Calculations on ZrMgO3 (No. 99) (cell parameters taken from MgTiO3) with DFT (PBEsol) yield a m_e* of 0.40 m0.